Simulation summary

crystal; method; remark; 0 K thermochemical threshold energy [eV]
reaction TiF3(NH3)(g) + e⁻ → TiF2(NH3)⁺(g) + F⁻(g) + e⁻; r2SCAN-D4//ωB97X-D3(BJ); not checked against measurements; 9.23